According to r2SCAN, the Ta-Cr-Ir compound TaCrIr2 (I4/mmm, tetragonal) has a ΘCW of -945 K. Measurements on CdMn2O4 (spinel, I41/amd) find a Curie-Weiss temperature of -470 K. At the r2SCAN level, spinel cadmium manganite shows a ΘCW of -226 K. According to r2SCAN, CoNiZn4 (Cmmm) (remark: The state that began with all its spins parallel has lost its moments, and lies 2.5 meV per spin above this order in r2SCAN, which is far less than parallel spins do in the model. So its spins don't follow the model, and none of these values can be relied on) has a ΘCW of 22 K. At the r2SCAN level, ScMgGe (scandium magnesium germanide) (Pnma, orthorhombic) shows a ΘCW of 118 K.